PBEsol predicts that CdRh2Zn (space group Fm-3m) has an atomic volume of 15 A^3/atom.